formula; space group; system; functional; remark; result
Mg6NiPtPd4; I4/mmm; +1.6% uniaxial strain along [001]; AM05; -; electronic DOS in a window of about ±0.4 eV centered on the Fermi energy 0.305 states/eV per atom
Fe₄V; I4/mmm, #139; -; DFT-r2SCAN; doubtful; cell volume per atom 12.0 Å³/atom
Zn₂AgAu₂La; P-3m1, #164; -; PBEsol+D3; -; enthalpy of formation -0.51 eV per atom
SnGa₂PtCa; Fmm2, #42; -; MS2; -; electronic DOS in a window of about ±0.4 eV centered on the Fermi energy 0.372 states/eV per atom
Ba3SiS4O; R3m; -; DFT-PBEsol; -; "Voigt–Reuss–Hill shear modulus 15.59 GPa; E_VRH 41.87 GPa; c11 81.69 GPa; c12 51.77 GPa; c13 27.16 GPa"
Zn₅S₄Se; R3m, #160; -; Stillinger-Weber (force field); without LO-TO splitting; highest phonon wavenumber at q = 0 (without LO–TO splitting) 467 cm^-1
InTlCl₄Br₂; P1, #1; -; vdW-DF-cx; -; cell volume per atom 29.2 Å³/atom
Al₃Rh₂Ir; Cmmm, #65; -; optB86b-vdW; -; electronic DOS in a window of about ±0.2 eV centered on the Fermi energy 0.346 states/eV per atom
SnSi₇; P-4m2, #115; -1% biaxial strain in the (001) plane; GFN1-xTB (tight binding); doubtful: the gap is so narrow that the bands may be crossed or inverted; theoretical band gap E_g 0.05 eV
Tl₃AgAs₂Se₂; P-4m2, #115; -; DFT-PBEsol; -; "c44 20.97 GPa; Poisson's ratio ν_H in the Hill approximation 0.356; longitudinal sound speed in the polycrystalline material 3.047 km s⁻¹; polycrystalline shear wave velocity 1.440 km s⁻¹; Debye temperature from elastic wave velocities 156.4 K"
AgIrRu₂; Pmmm, #47; -; DFT-PBEsol; -; "electronic DOS in a window of about ±0.2 eV centered on the Fermi energy 1.127 states/eV per atom; mean magnitude of the group velocity on the Fermi surface 3.518 10⁵ m/s; Voigt–Reuss–Hill shear modulus 133.4 GPa; E_VRH 338.8 GPa; Poisson's ratio ν_H in the Hill approximation 0.270; longitudinal sound speed in the polycrystalline material 5.389 km s⁻¹"
Ni6InSb; P-6m2; -; r2SCAN-L; -; "electronic DOS in a window of about ±0.4 eV centered on the Fermi energy 0.937 states/eV per atom; formation energy referenced to the P63/mmc phases of Ni₃In and Ni₃Sb -18.05 meV per atom"
NbRu2Al; Fm-3m; +1.6% uniaxial strain along [001], other dimensions held; DFT (LDA); -; theoretical band gap E_g 0.00 eV
CuInSn; P42/mmc; -; PET-OMat-S (machine-learned potential); without LO-TO splitting; highest phonon wavenumber at q = 0 (without LO–TO splitting) 152 cm^-1
SnIn₅; C2/m, #12; -; BEEF-vdW; doubtful: it includes the strain energy of another functional's geometry; enthalpy of formation 0.05 eV per atom
TaIrRhZn; I-4m2; -; PBEsol+DMFT; -; "highest long-lived on-site d-electron moment in the paramagnetic (PM) phase 0.000 μB; instantaneous d-shell moment (maximum over sites) 1.188 μB; mass enhancement m*/m 1.029"
TiCdK₂O₄; I-4, #82; -; r2SCAN+D3(BJ)-ATM; -; ε(0) 11.2
LiNbO3-type magnesium metasilicate; -; -; DFT-HSE06; -; CBM effective mass 0.43 m_0
CuLiTi₄; Cmmm, #65; on the lattice of Zr4LiCu; SCAN+rVV10; -; electronic DOS in a window of about ±0.2 eV centered on the Fermi energy 0.867 states/eV per atom
SnNiF₆; R-3, #148; -1% uniaxial strain along [0001]; DFT (LDA); -; theoretical band gap E_g 1.11 eV
K3La3S3Te2Se; Cm; -; r2SCAN+SOC; -; cell volume per atom 32.9 Å³/atom
lanthanum orthoantimonate; I4₁/a, #88; -; DD-r2SCANH; -; theoretical band gap E_g 5.69 eV
InSc₂Mg; P4/mmm, #123; -; LAK; -; enthalpy of formation -0.33 eV per atom
GaIn₄Sb₅; I-4, #82; -; BEEF-vdW; -; cell volume per atom 36.0 Å³/atom